| compound | space group | system | functional | remark | result |
|---|---|---|---|---|---|
| ZnNi4Y2As3 | C222 | nickel-site cobalt (CoNi) (site 2 of 3), 1 in 12 | PBEsol | doubtful | total spin moment per cell 1.167 μB |
| argutite (GeO2) | - | germanium-site magnesium (MgGe), 1 in 8 | mBEEF | doubtful: the moment doesn't fit the electron count, so bands are partly filled on this k-mesh | total spin moment per cell 1.656 μB; max. atomic spin moment m_s 0.194 μB |
| VRb2Cl5Br | I4mm | vanadium-site tantalum (Ta_V), 1 in 4 | r2SCAN | - | total spin moment per cell 4 μB |
| Ga3B2As5 | Imm2 | neutral As vacancy (next to 1 B), 50-atom cell | PBEsol | doubtful: it relaxed to a cell whose proportions differ from the given one's by over 8% | total spin moment per cell 0.143 μB; max. atomic spin moment m_s 0.025 μB |
| Ta2AlScO8 | P2/m | neutral vacancy on the oxygen sublattice (VO) (next to 2 Sc and 1 Ta), 24-atom cell | LDA | doubtful | total spin moment per cell 0.387 μB; max. atomic spin moment m_s 0.115 μB |
| ordered In0.25Ga0.75Se0.75S0.25 | - | gallium-site zinc (ZnGa) (next to 1 In, 1 S and 2 Se) in a sheet, 1 in 12 | optPBE-vdW | - | total spin moment per cell 1 μB; max. atomic spin moment m_s 0.156 μB |
| Cr2Tl2BaO8 | R-3m | neutral native oxygen interstitial (O_i), 26-atom cell | PBEsol | - | total spin moment per cell 2 μB; max. atomic spin moment m_s 1.312 μB |
| ordered In0.5Ga0.5Se0.5Te0.5 | R3m | neutral vacancy on the gallium sublattice (VGa) (next to 1 In and 3 Se), 32-atom cell | MS0 | doubtful | total spin moment per cell 1 μB; max. atomic spin moment m_s 0.077 μB |
| CaCsP | P4/nmm | neutral vacancy on the phosphorus sublattice (VP), 48-atom cell | HSE06 | doubtful | total spin moment per cell 1 μB |
| α-HgS | - | mercury-site tungsten (WHg), 1 in 12 | r2SCAN+rVV10 | - | total spin moment per cell 2.074 μB; max. atomic spin moment m_s 1.369 μB |
| Al2SrTe4 | Cccm | tellurium-site antimony (SbTe) (site 2 of 2), 1 in 24 | AM05 | - | total spin moment per cell 1 μB; max. atomic spin moment m_s 0.232 μB |
| 2H-ScCuO2 | P63/mmc | V substituting for Cu, 25% V | PBEsol | doubtful: the moment doesn't fit the electron count, so bands are partly filled on this k-mesh | total spin moment per cell 2.12 μB; max. atomic spin moment m_s 1.400 μB |
| B-V2O5 | - | vanadium-site nickel (Ni_V), 1 in 8 | AM05 | - | total spin moment per cell 1 μB; max. atomic spin moment m_s 0.798 μB |
| SnK2TeO6 | R3 | neutral vacancy on the potassium sublattice (VK) (site 2 of 2), 40-atom cell | r2SCAN | - | total spin moment per cell 1 μB; max. atomic spin moment m_s 0.068 μB |
| NiCo4Nb | F-43m | niobium-site hafnium (HfNb), 1 in 4 | mBEEF | doubtful | total spin moment per cell 23.21 μB |
| AlCl3 | - | aluminum-site tin (SnAl) in a sheet, 1 in 8 | LDA | - | total spin moment per cell 1 μB; max. atomic spin moment m_s 0.383 μB |
| ordered Rb0.2Na0.8I | C2/m | neutral vacancy on the iodine sublattice (VI) (next to 4 Na and 2 Rb), 30-atom cell | TASK | - | total spin moment per cell 1 μB; max. atomic spin moment m_s 0.009 μB |
| AgCs3F4 | Immm | neutral vacancy on the silver sublattice (VAg), 32-atom cell | PBEsol | - | total spin moment per cell 1 μB; max. atomic spin moment m_s 0.323 μB |
| BiTaLi2O6 | R3 | tantalum-site zirconium (ZrTa), 1 in 7 | r2SCAN+D3(BJ) | - | total spin moment per cell 1 μB; max. atomic spin moment m_s 0.063 μB |
| Ba2H3I | P-3m1 | neutral fluorine at an interstitial site (F_i), 24-atom cell | WC | - | total spin moment per cell 1 μB; max. atomic spin moment m_s 0.195 μB |
| ordered In0.25Al0.75P0.25As0.75 | R3m | indium-site titanium (TiIn), 1 in 4 | r2SCAN+D3(BJ)-ATM | - | total spin moment per cell 1 μB; max. atomic spin moment m_s 0.771 μB |
| Mg2SrH6 | P4/mmm | neutral vacancy on the magnesium sublattice (VMg), 72-atom cell | N12 | doubtful: the moment doesn't fit the electron count, so bands are partly filled on this k-mesh | total spin moment per cell 0.889 μB; max. atomic spin moment m_s 0.229 μB |
| Zn3HgCd2S6 | P3m1 | sulfur-site arsenic (AsS) (next to 1 Hg and 3 Zn), 1 in 18 | N12 | doubtful: the moment doesn't fit the electron count, so bands are partly filled on this k-mesh | total spin moment per cell 0.556 μB; max. atomic spin moment m_s 0.101 μB |
| Sr2PbO4-type SnCd2O4 | - | cadmium-site cobalt (CoCd), 1 in 8 | r2SCAN | - | total spin moment per cell 3 μB; max. atomic spin moment m_s 2.659 μB |